Relaxed structures from a DFT study of these cases:
- B on Si's site with added H near the interface of SiO2 on Si(001)
- B on Si's site near the interface of SiO2 on Si(001)

They can include metastable forms and reference structures, such as a clean host or a free molecule. Learned potentials proposed many of the starting structures, and made any amorphous part.

A periodic cell (BH7O86Si165, charge -2), relaxed in r2SCAN:
259
Lattice="12.1738 0 0 0 12.1738 0 -0.3008 0.1299 29.8115" pbc="T T T"
O 5.986 6.067 0.094
Si 9.368 11.249 0.104
O 3.828 1.384 0.204
Si 2.479 8.947 0.398
Si 2.276 0.923 0.538
O 10.43 10.094 0.476
Si 4.498 5.55 0.638
Si 11.741 7.678 0.629
Si 7.125 10.562 0.626
Si 5.306 1.914 0.698
Si 11.921 3.904 0.732
Si 7.474 6.617 0.669
Si 9.572 3.284 0.892
O 9.878 0.315 0.994
Si 2.334 10.977 1.678
Si 3.529 7.336 1.823
Si 6.124 0.072 1.927
Si 7.214 8.584 1.933
Si 10.919 9.43 1.923
Si 1.126 2.427 1.951
Si 8.423 4.963 2.033
Si 12.111 5.867 1.979
Si 4.833 3.73 2.067
Si 9.668 1.392 2.216
Si 5.335 8.001 3.245
Si 0.525 10.409 3.167
Si 4.182 11.551 3.151
Si 2.93 3.131 3.318
Si 1.774 6.634 3.26
Si 9.052 9.084 3.333
Si 7.815 0.679 3.438
Si 11.588 1.771 3.449
Si 6.652 4.277 3.413
Si 10.258 5.546 3.388
Si 1.13 8.539 4.549
Si 3.551 1.209 4.569
Si 4.756 9.792 4.637
Si 10.881 3.667 4.697
Si 2.368 4.907 4.726
Si 5.997 6.168 4.65
Si 8.448 10.95 4.676
Si -0.045 12.099 4.728
Si 7.209 2.471 4.793
Si 9.658 7.331 4.765
Si 1.783 0.597 6.026
Si 5.337 1.819 6.032
Si 4.202 5.517 6.049
Si 11.526 7.957 6.029
Si 2.933 9.143 5.985
Si 6.599 10.354 6.021
Si 9.068 3.06 6.087
Si 0.524 4.293 6.055
Si 7.806 6.722 6.068
Si 10.265 11.542 6.057
Si 9.667 1.214 7.41
Si 1.141 2.44 7.38
Si 4.773 3.66 7.393
Si 8.431 4.889 7.425
Si -0.074 6.12 7.405
Si 3.563 7.338 7.395
Si 7.206 8.543 7.422
Si 10.881 9.74 7.43
Si 2.356 10.952 7.394
Si 5.986 12.176 7.394
Si 7.822 0.62 8.753
Si 11.491 1.839 8.758
Si 2.953 3.058 8.757
Si 6.598 4.254 8.768
Si 10.268 5.51 8.768
Si 1.747 6.71 8.77
Si 5.386 7.922 8.782
Si 9.043 9.127 8.786
Si 0.529 10.378 8.774
Si 4.171 11.552 8.765
Si 3.55 1.221 10.112
Si 7.22 2.442 10.131
Si 10.889 3.672 10.123
Si 2.359 4.875 10.134
Si 5.982 6.072 10.147
Si 1.115 8.534 10.118
Si 4.768 9.739 10.139
Si 8.442 10.977 10.121
Si -0.082 12.209 10.136
Si 9.642 7.296 10.16
Si 1.74 0.625 11.506
Si 5.377 1.829 11.469
Si 9.05 3.08 11.483
Si 0.554 4.247 11.501
Si 4.163 5.47 11.537
Si 7.813 6.654 11.521
Si 11.472 7.937 11.5
Si 2.93 9.122 11.482
Si 6.605 10.373 11.466
Si 10.261 11.601 11.49
Si 9.685 1.284 12.844
Si -0.052 6.087 12.821
Si 7.182 8.528 12.796
Si 10.891 9.787 12.843
Si 2.258 10.92 12.819
Si 5.989 12.196 12.838
Si 1.16 2.434 12.918
Si 4.773 3.613 12.887
Si 8.453 4.847 12.938
Si 3.505 7.306 12.88
Si 8.991 9.191 14.113
Si 4.115 11.522 14.111
Si 7.824 0.727 14.17
Si 11.448 1.973 14.25
Si 10.363 5.473 14.222
Si 5.359 7.954 14.173
Si 3.002 2.997 14.329
Si 6.571 4.207 14.284
Si 1.722 6.614 14.283
Si 0.449 10.494 14.262
Si 9.702 7.378 15.405
Si 8.329 11.03 15.443
Si 5.945 6.138 15.505
Si 1.037 8.533 15.464
Si 4.729 9.762 15.549
Si 3.556 1.052 15.611
Si 7.179 2.388 15.749
Si 11.094 3.789 15.74
Si 2.325 4.792 15.709
Si 11.841 0.478 15.996
Si 7.934 6.568 16.638
Si 8.975 3.56 16.846
Si 11.291 8.38 16.824
Si 2.769 9.306 16.791
Si 6.389 10.918 16.766
Si 1.77 0.103 16.906
Si 10.149 11.336 16.876
Si 5.514 1.062 16.977
H 11.492 1.609 17.004
B 0.771 4.312 17.032
Si 4.235 5.527 16.988
O 8.297 5.048 17.12
O 10.729 9.849 17.227
O 2.233 10.758 17.306
O 0.503 5.586 17.605
H 4.797 4.352 17.725
O 7.836 7.608 17.904
O 1.077 3.318 18.022
O 3.05 8.4 18.152
O 6.841 10.144 18.167
H 9.697 11.938 18.161
O 11.475 7.732 18.316
O 1.586 0.724 18.406
O 9.207 3.09 18.417
Si 4.123 7.264 18.618
Si 11.792 6.221 18.766
Si 7.003 8.658 18.79
O 10.391 5.44 18.94
Si 1.661 2.214 19.008
O 5.52 8.039 18.964
Si 4.609 1.453 19.183
O 3.269 2.402 19.299
Si 9.653 4.152 19.554
O 4.303 12.132 19.807
O 3.698 6.709 20.125
O 5.694 2.17 20.166
O 0.419 6.237 20.166
O 7.815 8.82 20.188
O 0.808 2.132 20.407
O 8.393 4.69 20.4
O 10.689 3.433 20.536
H 2.145 11.022 20.597
O 6.06 5.733 20.805
H 2.391 7.923 21.014
Si 3.47 11.448 21.032
O 10.65 0.881 21.126
O 8.051 1.487 21.082
Si 11.559 2.245 21.147
O 8.752 11.151 21.099
Si 4.694 6.382 21.374
Si 6.595 2.048 21.491
Si 7.278 4.945 21.506
Si 8.141 9.705 21.495
Si 9.164 0.446 21.617
Si 0.546 6.895 21.618
O 1.716 8.006 21.698
O 4.259 10.168 21.651
O 11.336 7.607 22.047
O 6.769 3.531 22.124
O 3.346 0.373 22.226
O 5.056 7.738 22.174
O 4.006 5.282 22.344
O 6.76 9.834 22.322
O 9.226 9.032 22.473
O 5.886 1.091 22.612
O 0.809 5.658 22.636
Si 5.257 9.295 22.555
O 11.799 2.669 22.702
O 7.785 5.859 22.753
O 9.069 0.509 23.242
Si 4.366 1.154 23.194
O 3.934 2.706 23.171
O 9.982 4.59 23.202
Si 10.407 8.228 23.192
Si 3.894 4.251 23.58
Si 11.016 3.519 23.829
Si 8.959 5.664 23.846
O 9.738 7.055 24.102
Si 1.093 5.299 24.17
O 11.299 9.149 24.198
O 4.995 9.453 24.165
O 2.475 4.495 24.307
O 11.336 0.248 24.44
Si 9.878 0.932 24.561
O 4.284 0.474 24.679
O 10.11 2.522 24.725
O -0.08 4.324 24.734
O 5.061 4.526 24.682
O 1.161 6.664 25.021
O 1.732 12.003 24.951
O 4.815 7.07 25.111
O 8.388 5.121 25.254
Si 5.446 8.527 25.418
O 7.073 8.507 25.579
Si 0.252 12.163 25.587
Si 3.121 0.116 25.747
Si 4.957 5.643 25.848
Si 11.195 9.381 25.805
O 9.105 0.437 25.874
O 9.604 9.435 26.081
O -0.22 10.752 26.272
Si 1.133 7.381 26.463
O 2.274 8.532 26.487
O 0.341 1.319 26.553
O 11.878 8.141 26.615
Si 8.086 9.27 26.596
O 2.937 1.405 26.724
Si 7.754 5.089 26.73
O 6.291 5.773 26.742
O 3.33 11.018 26.722
O 3.69 5.282 26.764
O 7.472 10.76 26.792
O 4.833 8.987 26.853
O 7.451 3.571 27.181
Si 3.339 9.487 27.241
Si 8.305 12.099 27.159
Si 1.581 1.934 27.447
O 1.769 3.558 27.598
O 1.394 6.219 27.584
O 7.298 1.048 27.721
O 8.744 5.882 27.746
Si 2.489 5.018 27.803
O 8.178 8.474 27.999
O 9.335 11.725 28.348
Si 7.298 2.519 28.391
Si 8.746 7.158 28.781
O 3.033 9.38 28.83
O 1.29 1.22 28.874
H -0.154 4.267 29.132
O 5.907 2.592 29.233
H 6.041 10.477 29.191
O 8.576 2.8 29.332
O 3.169 5.155 29.268
O 10.276 7.431 29.31
O 0.681 8.456 29.803

A periodic cell (BH7O86Si165), relaxed in r2SCAN:
259
Lattice="12.1738 0 0 0 12.1738 0 -0.3008 0.1299 29.8115" pbc="T T T"
O 0.977 8.326 0.003
O 5.983 6.069 0.104
Si 9.375 11.252 0.105
O 3.822 1.387 0.212
Si 2.472 8.949 0.406
Si 2.271 0.924 0.54
O 10.436 10.095 0.478
Si 4.493 5.551 0.638
Si 11.738 7.677 0.634
Si 7.13 10.566 0.629
Si 5.299 1.92 0.703
Si 11.923 3.91 0.734
Si 7.471 6.619 0.672
Si 9.574 3.287 0.892
O 9.889 0.312 1.001
Si 2.337 10.982 1.683
Si 3.532 7.34 1.827
Si 6.128 0.078 1.926
Si 7.218 8.59 1.934
Si 10.922 9.434 1.923
Si 1.13 2.435 1.952
Si 8.428 4.969 2.035
Si 12.117 5.869 1.985
Si 4.834 3.736 2.073
Si 9.676 1.395 2.215
Si 5.34 8.009 3.244
Si 0.531 10.414 3.167
Si 4.189 11.559 3.15
Si 2.934 3.139 3.32
Si 1.781 6.639 3.263
Si 9.056 9.093 3.332
Si 7.821 0.688 3.433
Si 11.596 1.78 3.449
Si 6.659 4.285 3.411
Si 10.264 5.554 3.389
Si 1.143 8.547 4.549
Si 3.563 1.219 4.567
Si 6.011 6.18 4.646
Si 4.769 9.804 4.634
Si 10.894 3.677 4.695
Si 2.382 4.917 4.728
Si 8.459 10.962 4.672
Si -0.03 12.108 4.724
Si 7.223 2.482 4.789
Si 9.671 7.344 4.762
Si 1.797 0.606 6.023
Si 5.351 1.835 6.024
Si 4.221 5.528 6.045
Si 11.54 7.969 6.025
Si 2.948 9.154 5.98
Si 6.613 10.369 6.016
Si 10.28 11.554 6.049
Si 9.083 3.071 6.08
Si 0.538 4.303 6.051
Si 7.821 6.737 6.063
Si 9.691 1.227 7.399
Si 1.162 2.453 7.375
Si 4.799 3.676 7.388
Si 8.451 4.902 7.416
Si -0.055 6.133 7.397
Si 3.589 7.352 7.388
Si 7.228 8.562 7.415
Si 10.897 9.755 7.425
Si 2.374 10.963 7.389
Si 6.006 12.197 7.384
Si 7.848 0.635 8.737
Si 2.978 3.077 8.745
Si 11.513 1.855 8.751
Si 6.626 4.269 8.764
Si 10.29 5.518 8.757
Si 1.771 6.723 8.754
Si 5.415 7.936 8.775
Si 9.063 9.146 8.784
Si 0.547 10.392 8.768
Si 4.191 11.573 8.751
Si -0.057 0.053 10.129
Si 3.583 1.246 10.099
Si 7.267 2.455 10.117
Si 10.916 3.689 10.117
Si 2.391 4.896 10.119
Si 6.022 6.091 10.141
Si 9.656 7.301 10.144
Si 1.138 8.543 10.102
Si 4.811 9.767 10.119
Si 8.459 11.001 10.114
Si 5.428 1.833 11.44
Si 2.97 9.142 11.438
Si 1.764 0.668 11.492
Si 9.088 3.098 11.487
Si 0.587 4.272 11.483
Si 4.198 5.492 11.515
Si 7.848 6.667 11.532
Si 11.493 7.918 11.472
Si 6.633 10.392 11.472
Si 10.279 11.635 11.478
Si 4.858 3.633 12.829
Si -0.028 6.088 12.827
Si 3.567 7.353 12.842
Si 7.214 8.544 12.8
Si 10.845 9.764 12.776
Si 2.356 10.964 12.768
Si 6.025 12.22 12.841
Si 9.714 1.307 12.86
Si 1.2 2.485 12.914
Si 8.493 4.855 12.955
Si 9.01 9.194 14.14
Si 0.52 10.328 14.081
Si 4.159 11.556 14.137
Si 7.854 0.743 14.187
Si 1.76 6.719 14.224
Si 5.393 7.981 14.174
Si 11.521 1.922 14.276
Si 3.107 3.005 14.256
Si 6.605 4.218 14.288
Si 10.406 5.471 14.258
Si 9.736 7.387 15.448
Si -0.087 12.136 15.427
Si 2.616 4.934 15.519
Si 5.982 6.157 15.494
Si 1.079 8.553 15.541
Si 8.389 11.058 15.471
Si 3.601 1.105 15.632
Si 4.793 9.787 15.558
Si 7.16 2.389 15.769
Si 10.998 3.705 15.773
H 1.392 4.258 16.139
Si 7.95 6.589 16.666
Si 1.782 0.1 16.81
Si 2.847 9.357 16.819
Si 6.446 10.936 16.802
Si 10.312 11.402 16.753
Si 8.899 3.55 16.91
Si 11.293 8.43 16.875
Si 5.532 1.062 17.02
Si 4.319 5.564 17.049
O 8.285 5.061 17.144
B 0.332 4.201 17.225
O 10.77 9.917 17.283
O 2.345 10.824 17.329
O 0.294 5.537 17.595
H 4.809 4.329 17.728
H 10.081 0.109 17.928
O 7.839 7.632 17.917
O 0.863 3.325 18.149
O 1.258 0.755 18.206
O 3.07 8.417 18.159
O 6.872 10.163 18.202
O 11.485 7.772 18.353
O 9.21 3.114 18.463
Si 4.14 7.301 18.671
Si 11.714 6.255 18.83
Si 7.024 8.676 18.832
Si 1.508 2.125 19.008
O 10.294 5.524 19.043
O 5.534 8.069 18.987
Si 4.531 1.407 19.194
O 3.127 2.276 19.173
Si 9.627 4.174 19.627
O 4.228 12.087 19.795
O 3.689 6.717 20.141
O 5.541 2.183 20.203
O 0.423 6.241 20.168
O 7.833 8.812 20.22
O 0.745 1.997 20.433
O 10.742 3.465 20.522
O 8.344 4.625 20.466
H 2.098 10.974 20.612
O 6.03 5.73 20.824
O 10.538 0.91 21.116
O 7.938 1.48 21.059
H 2.382 7.926 21.052
O 8.685 11.163 21.123
Si 3.417 11.414 21.056
Si 11.503 2.221 21.183
Si 4.666 6.37 21.412
Si 6.492 2.04 21.507
Si 8.121 9.705 21.539
Si 9.064 0.467 21.635
Si 7.221 4.923 21.558
Si 0.527 6.896 21.641
O 1.692 8.011 21.718
O 4.231 10.156 21.673
O 11.308 7.607 22.037
O 6.673 3.516 22.149
O 3.28 0.37 22.213
O 5.016 7.728 22.2
O 3.962 5.262 22.349
O 6.729 9.805 22.342
O 9.222 9.054 22.504
O 5.811 1.059 22.613
O 0.783 5.653 22.645
Si 5.224 9.283 22.591
O 11.753 2.647 22.725
O 7.738 5.838 22.792
Si 4.294 1.138 23.205
O 3.877 2.693 23.174
O 9.947 4.576 23.197
Si 10.398 8.224 23.207
O 8.996 0.562 23.253
Si 3.853 4.236 23.599
Si 10.976 3.514 23.852
Si 8.937 5.653 23.864
O 9.72 7.043 24.095
Si 1.06 5.299 24.187
O 11.303 9.126 24.212
O 4.963 9.444 24.192
O 2.437 4.489 24.322
O 11.271 0.243 24.456
Si 9.821 0.942 24.582
O 4.224 0.448 24.675
O -0.118 4.325 24.742
O 5.03 4.514 24.684
O 10.071 2.528 24.754
O 1.123 6.665 25.031
O 1.675 12 24.954
O 4.798 7.056 25.126
O 8.389 5.111 25.275
Si 5.422 8.513 25.443
O 7.05 8.496 25.592
Si 0.199 12.163 25.599
Si 11.173 9.372 25.819
Si 3.065 12.275 25.754
O 9.037 0.442 25.881
Si 4.939 5.626 25.86
O 9.577 9.426 26.065
O -0.26 10.75 26.286
Si 1.105 7.374 26.481
O 2.251 8.518 26.503
O 0.298 1.318 26.567
O 11.852 8.136 26.639
Si 8.068 9.261 26.604
O 2.896 1.395 26.724
Si 7.743 5.071 26.747
O 6.276 5.748 26.748
O 3.288 11.004 26.722
O 3.67 5.265 26.773
O 7.448 10.745 26.817
O 4.809 8.979 26.872
O 7.448 3.548 27.184
Si 8.271 12.089 27.18
Si 3.313 9.479 27.251
Si 1.546 1.929 27.454
O 1.745 3.55 27.613
O 1.372 6.206 27.594
O 7.269 1.029 27.766
Si 2.47 5.008 27.814
O 8.729 5.864 27.766
O 8.179 8.463 28.005
O 9.329 11.723 28.348
Si 7.287 2.513 28.405
Si 8.742 7.15 28.788
O 3.021 9.383 28.842
O 1.272 1.212 28.884
H -0.15 4.278 29.136
O 5.896 2.612 29.247
H 6.039 10.477 29.199
O 8.567 2.799 29.345
O 3.157 5.155 29.278
O 10.272 7.42 29.323

A periodic cell (BH7O86Si165, charge +1, net moment 1 μB), relaxed in r2SCAN:
259
Lattice="12.1738 0 0 0 12.1738 0 -0.3008 0.1299 29.8115" pbc="T T T"
O 0.968 8.326 0.006
O 5.974 6.065 0.106
Si 9.357 11.246 0.108
O 3.813 1.388 0.225
Si 2.464 8.95 0.392
Si 2.26 0.928 0.53
O 10.403 10.072 0.476
Si 4.486 5.548 0.632
Si 11.727 7.673 0.624
Si 7.109 10.566 0.619
Si 5.296 1.921 0.691
Si 11.898 3.906 0.725
Si 7.464 6.613 0.663
Si 9.55 3.275 0.89
O 9.882 0.285 1.031
Si 2.316 10.982 1.687
Si 3.513 7.336 1.827
Si 6.109 0.073 1.926
Si 7.196 8.587 1.926
Si 10.896 9.426 1.922
Si 1.102 2.433 1.951
Si 8.405 4.958 2.034
Si 12.093 5.864 1.988
Si 4.816 3.732 2.075
Si 9.652 1.387 2.221
Si 4.165 11.557 3.145
Si 5.319 8.004 3.237
Si 0.502 10.413 3.159
Si 2.909 3.134 3.312
Si 1.755 6.638 3.256
Si 9.027 9.086 3.329
Si 7.793 0.682 3.438
Si 6.634 4.277 3.414
Si 10.235 5.549 3.387
Si 11.569 1.781 3.453
Si 1.108 8.546 4.547
Si 3.531 1.213 4.569
Si 5.972 6.17 4.646
Si 4.737 9.796 4.632
Si 10.858 3.674 4.703
Si 2.342 4.909 4.725
Si 8.427 10.954 4.677
Si 12.108 12.104 4.727
Si 7.187 2.472 4.797
Si 9.631 7.336 4.764
Si 1.76 0.603 6.021
Si 5.31 1.828 6.029
Si 4.178 5.521 6.039
Si 11.502 7.966 6.02
Si 2.91 9.153 5.973
Si 6.575 10.36 6.015
Si 9.043 3.068 6.087
Si 0.5 4.302 6.054
Si 7.779 6.726 6.062
Si 10.241 11.554 6.054
Si 9.642 1.224 7.411
Si 1.117 2.446 7.376
Si 4.744 3.668 7.389
Si 8.399 4.895 7.424
Si 12.07 6.131 7.399
Si 3.534 7.346 7.379
Si 7.176 8.547 7.414
Si 10.857 9.75 7.424
Si 2.335 10.959 7.389
Si 5.956 12.183 7.388
Si 7.786 0.633 8.74
Si 11.467 1.853 8.754
Si 2.927 3.07 8.75
Si 6.564 4.267 8.763
Si 10.242 5.515 8.758
Si 1.723 6.717 8.754
Si 5.351 7.932 8.767
Si 9.017 9.129 8.77
Si 0.506 10.389 8.766
Si 4.14 11.564 8.763
Si -0.102 0.048 10.128
Si 3.527 1.239 10.108
Si 7.181 2.452 10.122
Si 10.867 3.688 10.118
Si 2.331 4.889 10.123
Si 5.934 6.088 10.132
Si 9.605 7.296 10.147
Si 1.093 8.539 10.1
Si 4.742 9.748 10.132
Si 8.398 10.979 10.089
Si 10.216 11.6 11.441
Si 1.712 0.661 11.503
Si 5.342 1.85 11.473
Si 9.018 3.092 11.454
Si 0.534 4.268 11.496
Si 4.125 5.49 11.534
Si 7.759 6.683 11.499
Si 11.456 7.91 11.473
Si 2.905 9.113 11.472
Si 6.575 10.391 11.459
Si 9.62 1.266 12.787
Si -0.05 6.095 12.842
Si 7.138 8.549 12.792
Si 10.799 9.754 12.769
Si 2.296 10.953 12.778
Si 5.962 12.213 12.83
Si 1.144 2.478 12.928
Si 4.73 3.642 12.882
Si 8.373 4.858 12.884
Si 3.474 7.316 12.896
Si 10.276 5.517 14.135
Si 8.953 9.185 14.123
Si 0.459 10.322 14.104
Si 4.11 11.538 14.133
Si 7.792 0.738 14.162
Si 11.417 1.849 14.177
Si 5.324 7.989 14.186
Si 6.528 4.226 14.278
Si 2.988 3.025 14.364
Si 1.707 6.649 14.352
Si 9.692 7.385 15.427
Si 8.347 11.055 15.433
Si -0.153 12.14 15.439
Si 10.697 3.655 15.503
Si 5.982 6.183 15.481
Si 3.567 1.084 15.62
Si 1.039 8.56 15.575
Si 4.728 9.792 15.582
Si 7.07 2.378 15.742
Si 2.479 4.865 15.773
H 11.856 3.926 16.393
Si 7.93 6.588 16.675
Si 1.735 0.17 16.8
Si 6.428 10.921 16.782
Si 10.244 11.393 16.758
Si 8.777 3.531 16.887
Si 11.238 8.426 16.879
Si 2.777 9.418 16.888
Si 5.506 1.022 16.996
Si 4.359 5.624 17.042
O 8.229 5.056 17.167
O 10.689 9.902 17.283
B 1.339 4.602 17.442
O 2.246 10.889 17.389
O 0.681 5.768 17.68
H 4.86 4.425 17.783
H 9.993 0.091 17.934
O 7.825 7.625 17.926
O 1.233 1.021 18.092
O 3.046 8.472 18.211
O 6.917 10.178 18.175
O 11.379 7.733 18.343
O 9.187 3.057 18.401
O 1.343 3.634 18.395
Si 4.146 7.354 18.68
O 10.505 5.318 18.817
Si 11.806 6.259 18.823
Si 7.037 8.7 18.835
O 5.528 8.146 18.99
Si 1.683 2.208 19.084
Si 4.683 1.293 19.228
O 3.28 2.13 19.318
Si 9.704 4.111 19.536
O 4.42 11.962 19.818
O 5.725 2.088 20.176
O 0.385 6.288 20.224
O 3.736 6.741 20.152
O 7.855 8.821 20.217
O 0.833 2.023 20.447
O 8.481 4.73 20.372
O 10.746 3.36 20.475
H 2.167 11.062 20.58
O 6.109 5.739 20.761
O 8.094 1.477 21.081
H 2.42 7.93 21.124
O 8.767 11.137 21.116
Si 3.51 11.381 21.059
O 10.673 0.835 21.16
Si 11.576 2.191 21.185
Si 4.75 6.362 21.389
Si 6.641 2.033 21.508
Si 7.336 4.96 21.472
Si 8.137 9.71 21.542
Si 9.179 0.423 21.653
Si 0.526 6.942 21.688
O 4.189 10.058 21.692
O 1.699 8.046 21.753
O 6.818 3.542 22.061
O 11.309 7.656 22.07
O 3.438 0.354 22.201
O 5.123 7.694 22.212
O 4.051 5.242 22.315
O 6.723 9.867 22.298
O 9.181 9.034 22.554
Si 5.257 9.26 22.594
O 5.943 1.112 22.655
O 11.807 2.671 22.712
O 0.783 5.681 22.666
O 7.825 5.866 22.725
Si 4.409 1.15 23.212
O 3.948 2.692 23.161
O 9.996 4.583 23.208
Si 10.39 8.242 23.246
O 9.063 0.501 23.267
Si 3.909 4.237 23.577
Si 11.024 3.514 23.852
Si 8.97 5.657 23.853
O 9.75 7.041 24.135
Si 1.097 5.298 24.192
O 11.296 9.157 24.236
O 5.01 9.434 24.194
O 2.484 4.499 24.278
O 11.33 0.234 24.454
Si 9.877 0.924 24.587
O 4.292 0.469 24.687
O 10.114 2.515 24.735
O 5.067 4.518 24.682
O -0.066 4.31 24.752
O 1.167 6.656 25.049
O 1.735 12 24.957
O 4.812 7.058 25.132
O 8.367 5.108 25.242
Si 5.452 8.508 25.452
O 7.08 8.487 25.605
Si 0.255 12.157 25.597
Si 3.124 0.114 25.755
Si 11.199 9.386 25.845
O 9.092 0.442 25.894
Si 4.952 5.626 25.858
O 9.607 9.435 26.119
O -0.213 10.756 26.303
Si 1.136 7.382 26.486
O 2.277 8.531 26.503
O 0.337 1.322 26.551
O 11.882 8.141 26.646
Si 8.085 9.266 26.618
O 2.935 1.404 26.732
Si 7.748 5.077 26.726
O 3.341 11.017 26.73
O 3.679 5.257 26.765
O 6.281 5.751 26.76
O 7.464 10.752 26.809
O 4.837 8.976 26.883
O 7.46 3.556 27.179
Si 3.342 9.489 27.249
Si 8.288 12.097 27.171
Si 1.573 1.934 27.442
O 1.752 3.555 27.609
O 1.396 6.222 27.611
O 7.27 1.034 27.737
O 8.739 5.876 27.738
Si 2.481 5.01 27.806
O 8.169 8.476 28.028
Si 7.282 2.511 28.387
O 9.323 11.738 28.363
Si 8.738 7.146 28.774
O 3.025 9.392 28.843
O 1.277 1.221 28.874
H -0.167 4.273 29.131
O 5.891 2.603 29.235
H 6.016 10.483 29.191
O 8.554 2.782 29.345
O 3.163 5.142 29.276
O 10.268 7.412 29.317
